DFT results

formula, symmetry, system, method, theoretical lowest direct band-gap energy E_dir [eV]
GaTe, -, "2D form, in-plane strain: -1%, biaxial", HSE06@PBE, 2.757
BaPbHf₂O₆, "P4/mmm, no. 123", -, PBE0@PBE, 5.729
Pb₂HfTiO₆, "P4mm, no. 99", -, LAK, 3.501
Li8HfO6, R-3, +2.4% biaxial strain in the (11-20) plane, PBE0@PBE, 7.832